Computed values

| compound | case | theory | remark | result |
|---|---|---|---|---|
| Ru(0001) with adsorbed PF₂O | - | optB88-vdW//rev-vdW-DF2 | the same calculation in rev-vdW-DF2 missed its lab check | formation energy referenced to gas-phase H₂O, PH₃, HF and H₂ -3.30 eV |
| near-interface oxygen vacancy in a-Al₂O₃/a-InGa₃Zn₂O₈ | 2.8 Å into the amorphous InGa3Zn2O8 from interface 2, at a site bonded to 3 Ga + 1 Zn, Fermi level at the VBM of amorphous InGa3Zn2O8, against O2 molecules | hybrid DFT (HSE06) | one site in one model; not checked against measurements | formation energy, charge state +1 1.70 eV; formation energy, charge state 0 4.11 eV |
| O interstitial in amorphous In-Ga-O (In:Ga = 1:5) | at a site where it rests at charge 0 as a peroxide ion, with O bonded to Ga at 1.88 Å, In at 2.13 Å, and O bonded to Ga at 1.96 Å, Ga at 1.98 Å, Fermi level at the conduction band minimum, against ½O2 | hybrid DFT (HSE06) | a learned potential made the glass; not checked against measurements, and a related check on crystals missed; a single hole may be bound too weakly; one site in one model | formation energy of the defect in the -1 charge state -0.19 eV |
| iridium vacancy on the (311) face of fcc iridium | ideal cut | RPBE | not checked against measurements | E_form vs. bulk 0.53 eV |
| amorphous indium zinc oxide (2:1 In:Zn) with one O replaced by N | at an O site originally bonded to Zn at 1.90 Å, In at 2.05 Å, In at 2.08 Å, Fermi level at the conduction band minimum, against ½N2 and ½O2 | DFT (r2SCAN) | a learned potential made the glass; not checked against measurements, and a related check on crystals missed; one site in one model | formation energy of the defect in the +1 charge state 4.51 eV |
| CH₃NC(CH₃)N adsorbed on CsCl-type RuSi(110) with Ru/Si termination | - | optB88-vdW//rev-vdW-DF2 | the same calculation in rev-vdW-DF2 missed its lab check | E_form (ref. CH₄(g), NH₃(g), H₂(g)) 2.96 eV |
| nitrogen incorporated in place of oxygen in an amorphous InGaZnO₄ network quenched at 270 kelvin per picosecond | at an O site originally bonded to Zn at 1.87 Å, Zn at 1.98 Å, In at 2.08 Å, In at 2.22 Å, Fermi level at the conduction band minimum, against ½N2 and ½O2 | HISS | a learned potential made the glass; not checked against measurements, and a related check on crystals missed; one site in one model | formation energy of the defect in the -1 charge state 3.70 eV |
| Ir(CH3C(O)CHC(CH2)O)(CO)2 adsorbed on Si-terminated IrSi(011) (axes b < a < c) | - | rev-vdW-DF2 | this method missed its lab check; a bond is so stretched that an adsorbate may be little more than its pieces | formation energy w.r.t. Ir(s) + CH₄(g) + H₂O(g) + H₂(g) 7.05 eV |